Simulation summary

According to transition-state theory on r2SCAN+rVV10, the reaction NH2* + HexSH → C6H13S* + NH3 (HexSH = hexanethiol) on a-Si$_3$N$_4$ surface bearing 4.3 NH$_2$ groups and 4.3 NH groups per nm² (10 Pa gas pressure, 1.16 nm² cell) (remark: this method missed its lab check on sticking probabilities; a higher saddle may lie on the way; its edge-sharing tetrahedra may be unusually reactive; one patch of a glass that a learned potential made; the slab has a lower form) has an activation energy for reaction out of the adsorbed state from the Arrhenius equation at 250 °C of 1.04 eV, a log₁₀ of the Arrhenius prefactor for the surface reaction starting from the adsorbed state, in s⁻¹, at 250 °C of 11.5, a log10 k$_{fwd}$ (k$_{fwd}$ in s⁻¹, adsorbed reactant) at 250 °C of 1.5, a log k$_b$ (base 10, backward reaction, s⁻¹) at 250 °C of 10.6 and a log10 of the reaction probability per surface collision at 250 °C of -9.1.
At the transition-state theory on r2SCAN+rVV10 level, the reaction PhNMe2 → C8H10N* + H* (by C-H scission; PhNMe2 = N,N-dimethylaniline) on bare Cu(111) (0.88 nm² cell, gas at 10 Pa) (remark: this method missed its lab check on sticking probabilities) shows an activation energy for reaction out of the adsorbed state from the Arrhenius equation at 250 °C of 1.02 eV, a log₁₀ of the Arrhenius prefactor for the surface reaction starting from the adsorbed state, in s⁻¹, at 250 °C of 12.5, a log10 k$_{fwd}$ (k$_{fwd}$ in s⁻¹, adsorbed reactant) at 250 °C of 2.6, a log k$_b$ (base 10, backward reaction, s⁻¹) at 250 °C of 7.5 and a log10 of the reaction probability per surface collision at 250 °C of -2.7.
At the transition-state theory on rev-vdW-DF2//r2SCAN+rVV10 level, the reaction O-H* + Ru(tmm)(CO)3 → O-Ru(CO)3(tmm·H)* (Ru(tmm)(CO)3 = tricarbonyl(trimethylenemethane)ruthenium) at a full inhibitor layer of CF3COOH (bound by CF3COOH + OH* → C2O2F3* + H2O; 3.4 per nm²), less one molecule per cell, on amorphous SiO$_2$ with 4.1 OH per 100 Å² of surface (10 Pa gas pressure, 1.45 nm² cell) (remark: not checked against measurements; from a constrained structure, not a true saddle; one patch of a glass that a learned potential made; the slab has a lower form; with estimated vibrations) shows an activation energy for reaction out of the adsorbed state from the Arrhenius equation at 250 °C of 1.24 eV, a log10 k$_{fwd}$ (k$_{fwd}$ in s⁻¹, adsorbed reactant) at 250 °C of 0.0, a log k$_b$ (base 10, backward reaction, s⁻¹) at 250 °C of 5.1 and a log10 of the forward turnover frequency in s⁻¹ at 250 °C, neglecting the reverse reaction of -9.3.
According to transition-state theory on r2SCAN+rVV10, the reaction C4H12NOSi* + H2O → C4H13NOSi + OH* at a full inhibitor layer of bis(dimethylamino)dimethylsilane (bound by SiMe2(NMe2)2 + H* → SiC4H12N* + C2H7N; 2.3 per nm²) on hydroxylated (-111) surface of monoclinic ZrO$_2$, with 4.5 bridging OH groups per nm² (10 Pa gas pressure, 1.33 nm² cell) (remark: this method missed its lab check on layers' densities and losses; a higher saddle may lie on the way) has an activation energy for reaction out of the adsorbed state from the Arrhenius equation at 250 °C of 1.43 eV, a log₁₀ of the Arrhenius prefactor for the surface reaction starting from the adsorbed state, in s⁻¹, at 250 °C of 12.7, a log10 k$_{fwd}$ (k$_{fwd}$ in s⁻¹, adsorbed reactant) at 250 °C of -1.1, a log k$_b$ (base 10, backward reaction, s⁻¹) at 250 °C of 3.8 and a log10 of the reaction probability per surface collision at 250 °C of -8.6.
According to transition-state theory on optB88-vdW//r2SCAN+rVV10, the reaction MoO2Cl2 → MoO2Cl* + Cl* at a full inhibitor layer of 1,3-dimethylimidazol-2-ylidene (bound by IMe → C5H7N2* + ½ H2; 3.4 per nm²), less one molecule per cell, on bare TiN(100) (1.78 nm² cell, gas at 10 Pa) (remark: not checked against measurements; its electronic state is in doubt; with estimated vibrations) has an activation energy for reaction out of the adsorbed state from the Arrhenius equation at 400 °C of 1.04 eV, a log10 k$_{fwd}$ (k$_{fwd}$ in s⁻¹, adsorbed reactant) at 400 °C of 5.4, a log k$_b$ (base 10, backward reaction, s⁻¹) at 400 °C of 10.3 and a log10 of the forward turnover frequency in s⁻¹ at 400 °C, neglecting the reverse reaction of 4.1.
According to transition-state theory on r2SCAN+rVV10, the reaction [C2H3O2]* + MoCp2H2 → H* + [C2H3O2]MoH(C5H5)2* (MoCp2H2 = bis(cyclopentadienyl)dihydridomolybdenum) at a full inhibitor layer of acetic acid (bound by AcOH + OH* → C2H3O2* + H2O; 5.4 per nm²), less one molecule per cell, on amorphous Al$_2$O$_3$ with 7.2 OH per 100 Å² of surface (10 Pa gas pressure, 1.11 nm² cell) (remark: not checked against measurements; from a constrained structure, not a true saddle; one patch of a glass that a learned potential made; the reference layer relaxed to a lower form; the slab has a lower form; with estimated vibrations) has an activation energy for reaction out of the adsorbed state from the Arrhenius equation at 250 °C of 2.08 eV, a log₁₀ of the Arrhenius prefactor for the surface reaction starting from the adsorbed state, in s⁻¹, at 250 °C of 12.3, a log10 k$_{fwd}$ (k$_{fwd}$ in s⁻¹, adsorbed reactant) at 250 °C of -7.8, a log k$_b$ (base 10, backward reaction, s⁻¹) at 250 °C of 11.4 and a log10 of the forward turnover frequency in s⁻¹ at 250 °C, neglecting the reverse reaction of -14.1.
At the transition-state theory on rev-vdW-DF2//r2SCAN+rVV10 level, the reaction [C5H9O2]* + HfCp(NMe2)3 → NMe2* + [C5H9O2]Hf(C5H5)(NMe2)2* (HfCp(NMe2)3 = (cyclopentadienyl)tris(dimethylamido)hafnium) at a full inhibitor layer of pivalic acid (bound by tBuCOOH + OH* → C5H9O2* + H2O; 3.3 per nm²), less one molecule per cell, on amorphous HfO$_2$ with 6.7 OH per 100 Å² of surface (10 Pa gas pressure, 1.19 nm² cell) (remark: not checked against measurements; an unconfirmed saddle; one patch of a glass that a learned potential made; with estimated vibrations) shows an activation energy for reaction out of the adsorbed state from the Arrhenius equation at 250 °C of 2.06 eV, a log10 k$_{fwd}$ (k$_{fwd}$ in s⁻¹, adsorbed reactant) at 250 °C of -10.4 and a log10 of the reaction probability per surface collision at 250 °C of -22.0.
According to transition-state theory on r2SCAN+rVV10, the reaction Ta(NtBu)(NMe2)3 → C10H26N4Ta* + H* (by C-H scission; Ta(NtBu)(NMe2)3 = (tert-butylimido)tris(dimethylamido)tantalum) at a full inhibitor layer of butanethiol (bound by BuSH → C4H9* + S* + ½ H2; 2.7 per nm²), less one molecule per cell, on W (110), bare (10 Pa gas pressure, 1.48 nm² cell) (remark: not checked against measurements; an unconfirmed saddle; the inhibitors move aside, over an unknown barrier; with estimated vibrations) has an activation energy for reaction out of the adsorbed state from the Arrhenius equation at 250 °C of 0.68 eV, a log₁₀ of the Arrhenius prefactor for the surface reaction starting from the adsorbed state, in s⁻¹, at 250 °C of 13.1, a log10 k$_{fwd}$ (k$_{fwd}$ in s⁻¹, adsorbed reactant) at 250 °C of 6.6, a log k$_b$ (base 10, backward reaction, s⁻¹) at 250 °C of -1.6 and a log10 of the reaction probability per surface collision at 250 °C of -6.1.
At the transition-state theory on rev-vdW-DF2//r2SCAN+rVV10 level, the reaction [C2H5O]* + MoCl5 → Cl* + [C2H5O]MoCl4 at a full inhibitor layer of ethanol (bound by EtOH + OH* → C2H5O* + H2O; 4.7 per nm²), less one molecule per cell, on amorphous Ta$_2$O$_5$ with 4.7 OH per 100 Å² of surface (10 Pa gas pressure, 1.27 nm² cell) (remark: not checked against measurements; from a constrained structure, not a true saddle; one patch of a glass that a learned potential made; the slab has a lower form; the top may be a constrained point on the way into the layer; with estimated vibrations) shows an activation energy for reaction out of the adsorbed state from the Arrhenius equation at 400 °C of 0.70 eV, a log10 k$_{fwd}$ (k$_{fwd}$ in s⁻¹, adsorbed reactant) at 400 °C of 7.3 and a log10 of the reaction probability per surface collision at 400 °C of -3.7.
According to transition-state theory on r2SCAN+rVV10, the reaction HfCp(NMe2)3 → C11H22HfN3* + H* (by C-H scission; HfCp(NMe2)3 = (cyclopentadienyl)tris(dimethylamido)hafnium) at a full inhibitor layer of ethanol (bound by EtOH → C2H5O* + ½ H2; 5.7 per nm²) on Ru (0001), bare (10 Pa gas pressure, 1.57 nm² cell) (remark: not checked against measurements; an unconfirmed saddle; the inhibitors move aside, over an unknown barrier; with estimated vibrations) has an activation energy for reaction out of the adsorbed state from the Arrhenius equation at 250 °C of 1.34 eV, a log₁₀ of the Arrhenius prefactor for the surface reaction starting from the adsorbed state, in s⁻¹, at 250 °C of 8.4, a log10 k$_{fwd}$ (k$_{fwd}$ in s⁻¹, adsorbed reactant) at 250 °C of -4.6 and a log10 of the reaction probability per surface collision at 250 °C of -18.6.
At the transition-state theory on optB88-vdW//r2SCAN+rVV10 level, the reaction Hhfac → C5HF6O2* + H* (by C-H scission; Hhfac = hexafluoroacetylacetone (enol)) on Mo (110), bare (10 Pa gas pressure, 1.12 nm² cell) (remark: r2SCAN+rVV10 missed its lab check on sticking probabilities) shows an activation energy for reaction out of the adsorbed state from the Arrhenius equation at 250 °C of 0.58 eV, a log10 k$_{fwd}$ (k$_{fwd}$ in s⁻¹, adsorbed reactant) at 250 °C of 7.9, a log k$_b$ (base 10, backward reaction, s⁻¹) at 250 °C of 4.1 and a log10 of the reaction probability per surface collision at 250 °C of 0.0.
According to transition-state theory on rev-vdW-DF2//r2SCAN+rVV10, the reaction GeH4 → GeH3* + H* on bare (100)-oriented Si surface reconstructed into a p(2×2) pattern of tilted dimers (10 Pa gas pressure, 1.18 nm² cell) (remark: this method missed its lab check on sticking probabilities; a lower path may exist) has an activation energy for reaction out of the adsorbed state from the Arrhenius equation at 250 °C of 0.35 eV, a log10 k$_{fwd}$ (k$_{fwd}$ in s⁻¹, adsorbed reactant) at 250 °C of 9.0, a log k$_b$ (base 10, backward reaction, s⁻¹) at 250 °C of -7.0 and a log10 of the reaction probability per surface collision at 250 °C of -2.6.
At the transition-state theory on rev-vdW-DF2//r2SCAN+rVV10 level, the reaction MoO2Cl2 → MoO2Cl* + Cl* on hydroxylated (0001) surface of wurtzite ZnO with 5.6 bridging OH groups per nm² (10 Pa gas pressure, 1.08 nm² cell) (remark: this method missed its lab check on sticking probabilities; a higher saddle may lie on the way; a lower path may exist; includes a rearrangement of the surface; other bonds change too; the polar slab has an unscreened field) shows an activation energy for reaction out of the adsorbed state from the Arrhenius equation at 250 °C of 0.20 eV, a log10 k$_{fwd}$ (k$_{fwd}$ in s⁻¹, adsorbed reactant) at 250 °C of 10.7 and a log10 of the forward turnover frequency in s⁻¹ at 250 °C, neglecting the reverse reaction of 4.2.